Task: estimate the r²SCAN result for K5NbO5 (C2/c).
Answer: volume per atom 18.5 Å^3/atom